{"formula": "trigonal Bi3RuFe2O9", "sg": "P-3m1, No. 164", "xc": "SevenNet-l3i5 (machine-learned potential)", "remark": "without LO-TO splitting", "highest optical phonon frequency at Γ [cm⁻¹]": 750}